First-principles data

Crystal  System  Functional  Length of the newly formed Si-Si bond in the product [Å]  new Si-H bond length in the product [Å]
hydrogen-passivated silicon (001) 2×1 surface having SB steps without rebonded edge atoms  reaction Si2H6(g) + H* → SiH3* + SiH4(g) (exchange with a surface group; the molecule's Si atom gives one of its own H atoms to the leaving group, and takes the surface's) at a surface Si atom at a step's edge, 4.73 nm² cell  r2SCAN+rVV10  2.35  1.48